Simulation summary

Task: estimate the LAK on r²SCAN geometries result for a Ga atom (bonded to 4 O; 3.52 Å from the defect) at an O vacancy (charge 0; the missing O was bonded to 1 In and 2 Ga; nearest metals Ga at 1.6 Å, In at 1.7 Å, Ga at 2.5 Å, Zn at 3.0 Å and Ga at 3.5 Å) in low-density amorphous structure of InGaZnO<sub>4</sub> at 5.53 grams per cubic centimetre (remark: such values missed their lab check; a learned potential made the glass).
Answer: ⁷¹Ga NMR quadrupolar coupling parameter C_Q 11.7 MHz

Q: What does transition-state theory on ωB97M-V//r²SCAN+rVV10 give for the reaction O-H* + Ru(tmm)(CO)3 → O-Ru(CO)3(tmm·H)* (Ru(tmm)(CO)3 = tricarbonyl(trimethylenemethane)ruthenium) at a full inhibitor layer of butyltrihydroxysilane (bound by Si(nBu)(OH)3 → SiC4H11O3* + H*; 2.8 per nm²), less one molecule per cell, on methylated amorphous SiO2 (a model of SiOCH), with 2.8 Si-CH3 and 1.4 OH per nm² (1.45 nm² cell, gas at 10 Pa) (remark: not checked against measurements; a higher saddle may lie on the way; a surface atom is drawn up, over an unknown barrier; an unconfirmed saddle; one patch of a glass that a learned potential made; the slab may have a lower form; with estimated vibrations)?
A: The Arrhenius E<sub>a</sub> of the reaction from the adsorbed state at 250 °C is 1.92 eV, the common logarithm of the forward reaction rate coefficient (per second, from the adsorbed state) at 250 °C is -5.5, the decadic logarithm of the reverse reaction rate constant, k in s⁻¹, at 250 °C is -0.3 and the log10 of the forward rate per site in s⁻¹ at 250 °C, ignoring the reverse reaction is -11.7.